Computed values

Crystal	Symmetry	System	Method	Density of states within about 0.4 eV of the Fermi level [states/eV per atom]
ordered Hf0.25Zr0.75Bi	Pmmn	-	r2SCAN	0.546
hexagonal Cr2N	-	In substitutional on Cr (In_Cr), 1 in every 18 substituted	SCAN	0.989